{"formula": "2H-AuAlO₂", "sg": "P6₃/mmc, no. 194", "xc": "GLLB-SC", "calculated Eg (direct) [eV]": 2.799}
{"formula": "NaAuF4", "sg": "I4/mcm", "case": "+2% biaxial strain in the (110) plane", "xc": "r²SCAN+D3(BJ)", "calculated Eg (direct) [eV]": 2.446}
{"formula": "NaAgCl₂", "sg": "P4/mmm, no. 123", "xc": "PBE0@PBE", "calculated Eg (direct) [eV]": 5.571}
{"formula": "Zr₂HfGeO₈", "sg": "Cm, no. 8", "xc": "r2SCAN", "calculated Eg (direct) [eV]": 4.368}
{"formula": "W₂Mo₂SeS₇", "sg": "Cm, no. 8", "xc": "PBE", "calculated Eg (direct) [eV]": 1.389}
{"formula": "AlBN₂", "sg": "Cm, no. 8", "xc": "PBEsol", "calculated Eg (direct) [eV]": 2.861}
{"formula": "YScGa₂N₄", "sg": "R3̄m, no. 166", "xc": "rVV10", "calculated Eg (direct) [eV]": 1.918}
{"formula": "Cd₂Bi₂S₄IBr", "sg": "Cm, no. 8", "case": "under biaxial strain of +1.2% in the (001) plane", "xc": "optB88-vdW", "calculated Eg (direct) [eV]": 1.731}
{"formula": "cubic perovskite CaHfO₃", "sg": "Pm3̄m, no. 221", "xc": "PBE0", "calculated Eg (direct) [eV]": 6.470}
{"formula": "AlTaO4", "sg": "Pbcn", "case": "+2% uniaxial strain along [010]", "xc": "HSE06@PBE", "calculated Eg (direct) [eV]": 5.207}
{"formula": "Zr₃HfO₈", "sg": "P4/mmm, no. 123", "case": "under an applied pressure of 6 GPa", "xc": "PBE+rVV10L", "calculated Eg (direct) [eV]": 3.446}
{"formula": "gamma-CuI", "sg": "F4̄3m, no. 216", "measured": "band gap = 3.0 eV (approximate)", "xc": "PBE", "calculated Eg (direct) [eV]": 1.080}